Simulation summary

DFT (r2SCAN) gives GeSiS4(101) in I-4, no. 82 (half a layer of S termination above S and Ge, from the bulk band edges) an ionization energy of 6.79 eV.
hybrid DFT (HSE06) gives Cu2WTe4 in P-42m, no. 111 a calculated band gap of the monolayer of 1.19 eV.
r2SCAN with HSE06 band edges gives a N self-interstitial (N_i) in SrBe2N2 in I4/mcm, no. 140 (growth conditions giving the lowest defect formation energy) an E_form (EF at midgap) of 3.28 eV.
hybrid DFT (HSE06) gives Rb3CrF7(110) in P4/mbm, no. 127 (half a layer of Rb2F2 termination above Rb, from the bulk band edges) an ionization energy of 7.19 eV.